Computed values

Crystal, Symmetry, Method, Formation energy [eV/atom]
Mn6B2C, "C2/m, #12", r2SCAN, -0.14